First-principles data

Task: estimate the rev-vdW-DF2 result for the CCC adsorbate on Ru(0001).
Answer: nearest surface Ru distance from adsorbate C 2.06 Å and r(C–C) within the adsorbate 1.38 Å

Task: estimate the transition-state theory on r²SCAN+rVV10 result for the reaction [C4H10O3P]* + Ru(tmm)(CO)3 → [C4H10O3P]Ru(tmm)(CO)2* + CO (Ru(tmm)(CO)3 = tricarbonyl(trimethylenemethane)ruthenium) at a full inhibitor layer of butylphosphonic acid (bound by BuPO3H2 → PC4H10O3* + ½ H2; 5.6 per nm²), less one molecule per cell, on clean TiN(100) surface (1.78 nm² cell, gas at 10 Pa) (remark: not checked against measurements; from a constrained structure, not a true saddle; the final products' energy is unknown; with estimated vibrations).
Answer: log10 of the net rate per site in s⁻¹ at 150 °C, ignoring competing reactions -43.9, log10 of the net rate per site in s⁻¹ at 250 °C, ignoring competing reactions -36.0 and log10 of the net rate per site in s⁻¹ at 350 °C, ignoring competing reactions -30.6

Task: estimate the PBE0-D3(BJ)//ωB97X-D3(BJ) result for the gas-phase dissociative electron attachment e⁻ + PCl2(OtBu) → PCl2 + OtBu⁻ (remark: not checked against measurements).
Answer: reaction threshold energy from thermochemistry at 0 K 1.83 eV

Task: estimate the PBEsol at r²SCAN's lattice result for the complex formed by substitutional nitrogen on the carbon site and an interstitial hydrogen atom in 4H-carborundum (P63mc, No. 186) (4H polytype, charge 0, Cs symmetry, local vibrational mode: the highest of 4).
Answer: harmonic frequency 1676 cm⁻¹

Task: estimate the HSE06 hybrid DFT result for an interstitial chromium atom in cubic boron monoarsenide (remark: a lower state may be missing; a charge may not be stable; this method missed its lab check).
Answer: highest stable charge state 2 e

Task: estimate the rev-vdW-DF2 result for an isolated Cl adatom on the bare AlN(10-10) surface (remark: the same calculation in r2SCAN+rVV10 missed its lab check on barriers).
Answer: second-lowest directional hopping barrier for surface diffusion 1.502 eV

Q: What does HSE06 hybrid DFT give for oxygen interstitial (O_i) in a-In-Ga-Zn-O with In:Ga:Zn = 2:3:1 (at a site where it rests at charge 0 as a peroxide ion, with O bonded to Ga at 1.94 Å, In at 2.25 Å, Ga at 2.29 Å, and O bonded to In at 2.21 Å, In at 2.35 Å, Fermi level at the conduction band minimum, against ½O2) (remark: a learned potential made the glass; not checked against measurements, and a related check on crystals missed; one site in one model)?
A: The formation energy at charge 0 is 1.15 eV and the formation energy at charge -2 is -0.95 eV.

Task: estimate the HSE06 on r²SCAN+rVV10 geometries result for vacancy-compensated ZrO2:Sr (space group Pca21, 6.25 at.% Sr on a cation basis, 3.12% of O sites empty, dopants filling neighboring cation planes ⊥ c in turn) (stress-free, Zr30Sr2O62 cell, uniform polarization reversal with oxygen crossing the cation planes, through Pbcm) (remark: not checked against measurements).
Answer: activation barrier for ferroelectric switching 157.4 meV per formula unit

Task: estimate the rev-vdW-DF2 on r²SCAN+rVV10 geometries result for one Y atom on free-standing monolayer 1T-PtS2 with one S vacancy in the upper face (remark: not checked against measurements).
Answer: penetration barrier through the sheet from the most stable site 2.03 eV

Task: estimate the RPBE//rev-vdW-DF2 result for the dissociation of adsorbed CCCCC into adsorbed CCC and C2 on the Si-terminated TaSi2(10-12) surface (remark: not checked against measurements; the surface itself rearranges).
Answer: ΔE_rxn (species adsorbed separately) -0.30 eV

Task: estimate the ωB97M-V without VV10//ωB97X-D3(BJ) result for gaseous RuCpEt (name: (cyclopentadienyl)(ethyl)ruthenium).
Answer: dipole moment μ 0.87 D

Q: What does HSE06 hybrid DFT give for interstitial H in the near-interface region of the Al2SiO5/GaN(0001) system (5.1 Å into the GaN from interface 2, the N face, (000-1), of GaN against Al2SiO5, bonded to 1 Ga + 1 N at charge +1, bonded to 3 Ga at charge -1) (remark: one site in one model; this method missed its lab check)?
A: The A_iso(1H) of the atom with the highest spin population, q = 0 is 1176.8 MHz.

Task: estimate the r²SCAN + T-matrix and Boltzmann transport result for an interstitial sodium atom in c-boron nitride (charge +1, no free-carrier scattering, 1e20 defects/cm³) (remark: this method missed its lab check on dopants that give free carriers; the defect's scattering is probably a little low).
Answer: mean phonon-defect scattering rate τ⁻¹ at 3 THz from the force-constant perturbation VK alone 0.66 ns⁻¹, mean phonon-defect scattering rate τ⁻¹ at 4 THz from the force-constant perturbation VK alone 2.2 ns⁻¹, mean phonon-defect scattering rate τ⁻¹ at 6 THz from the force-constant perturbation VK alone 14 ns⁻¹, mean phonon-defect scattering rate τ⁻¹ at 8 THz from the force-constant perturbation VK alone 52 ns⁻¹, mean phonon-defect scattering rate τ⁻¹ at 12 THz from the force-constant perturbation VK alone 240 ns⁻¹ and mean phonon-defect scattering rate τ⁻¹ at 16 THz from the force-constant perturbation VK alone 200 ns⁻¹

Task: estimate the HSE06 hybrid DFT result for N on O's site next to a vacancy of O in Si2N2O (Cmc21) (charge +2, spin 1/2, about Cs symmetry, nucleus: O with 2 Si at 1.61 to 1.63 Å, 5.18 Å from the atom with the most spin, mean of 2 alike).
Answer: ¹⁷O A_iso -2.31 MHz, ¹⁷O anisotropic HFCC A_aniso (A∥ = A_iso + 2A_aniso) -0.42 MHz, ¹⁷O NQCC -5.25 MHz, asymmetry of the EFG tensor 0.05, site spin magnetisation (Voronoi-cell integration) 0.002 electrons and p contribution to the site's PAW-sphere spin magnetisation 0.002 electrons

Q: What does optB88-vdW//rev-vdW-DF2 give for the bond scission of adsorbed MoOBr that gives MoO* and Br* on molybdenum (321) (remark: the same calculation in rev-vdW-DF2 missed its lab check)?
A: The activation energy from the adsorbed reactant is 0.04 eV.

Task: estimate the PBEsol + Boltzmann transport result for fcc Rh(111) capped with a thin melt-quenched SiOCH layer (layer of 55 atoms per nm², mean of 2 samples, 100 Å² surface cell) (remark: the same calculation in r2SCAN missed its lab check; a learned potential made the layer).
Answer: diffuse scattering fraction 1 - p (0 for specular scattering) 0.873 and (ρ_film − ρ0)·t/2 for a thick film with two identical surfaces 4.56 μΩ cm nm

Task: estimate the HSE06 hybrid DFT result for N on O's site in rutile SnO2 (P42/mnm) (in its lowest form at each charge) (remark: the supercell may bias an open shell's anisotropy; not checked against measurements).
Answer: Fermi level above EV at which the stable charge state changes between 0 and -1, for a hydrostatic volume change of -1.5% 2.499 eV, Fermi level above EV at which the stable charge state changes between 0 and -1, for a hydrostatic volume change of +1.5% 2.477 eV, (0/-1) charge transition level above the VBM at -2% biaxial strain in the (001) plane 2.502 eV, (0/-1) charge transition level above the VBM at +2% biaxial strain in the (001) plane 2.470 eV, (0/-1) charge transition level above the VBM at -1% strain under uniaxial stress along [100] 2.493 eV and (0/-1) charge transition level above the VBM at +1% strain under uniaxial stress along [100] 2.490 eV

Q: What does ωB97M-V/SMD//B3LYP-D4 give for the second intermediate in the aqueous cleavage of the Si-Ge bond of SiH(GeH3)(OH)-GeH3 (a cluster model of SiGe) by F⁻ (3 further explicit waters, etchant at 1 mol/L, associative path; at this point: with the bond broken and a new group on the center)?
A: The net atomic charge of the silicon centre from intrinsic atomic orbitals is 1.31 e, the intrinsic atomic orbital (IAO) charge of the departing germanium is -0.42 e and the Wiberg bond order (WBO) of the new silicon–fluorine bond is 0.59.

Task: estimate the r²SCAN+rVV10 result for tetragonal HfO2:Ge (P42/nmc, Ge at 18.8% of cations) (stress-free, one quasi-random Hf26Ge6O64 cell) (remark: the tetragonal cell is distorted, and is tetragonal only on average).
Answer: effective coordination number of Ge 4.8, average length of bonds to Ge 1.851 Å, effective coordination number of Hf 6.2, average length of bonds to Hf 2.111 Å, effective coordination number of O 2.7 and average length of bonds to O 2.036 Å

Q: What does rev-vdW-DF2 give for Ta(CH3)(NH)Cl2 adsorbed on N-terminated ε-TaN(10-11) (remark: some starts fell apart, so it may be short-lived)?
A: The Bader charge on the adsorbate (net) is -0.78 e, the Δφ on adsorption at 1.12 nm² per adsorbate is 0.65 eV and the highest harmonic vibrational frequency of the adsorbate is 3334 cm⁻¹.

Q: What does DFT (PBEsol) give for polar orthorhombic (Pca21) HfO2 ((011) film at -1% biaxial strain, uniform polarization reversal with oxygen crossing the cation planes, through Pbcm) (remark: not checked against measurements)?
A: The activation barrier for ferroelectric switching is 171.5 meV per formula unit and the ½ΔP on switching, c-axis component is 66.8 μC cm⁻².

Task: estimate the rev-vdW-DF2 result for CH2CHCHCH2 adsorbed on Ir(111) (remark: this method missed its lab check).
Answer: chemisorption or physisorption energy (negative if bound) -2.43 eV and formation energy (reference species: CH4(g), H2(g)) 2.34 eV

Task: estimate the DD-RSH-CAM result for substitutional phosphorus on the zirconium site in monoclinic zirconium(IV) oxide (remark: this method missed its lab check).
Answer: highest stable charge state 1 e and lowest thermodynamically stable charge state -1 e

Q: What does r²SCAN+rVV10 give for the ligand transfer F* + HCOOH → HCOO* + HF, which hands HCOO to the added Al atom (originally bonded to 5 F) on α-AlF3(01-12) with a single AlF3 ad-unit (1.92 nm² cell) (remark: the product has a lower form)?
A: The length of the O–Al bond formed in the reaction, in the product geometry is 1.73 Å.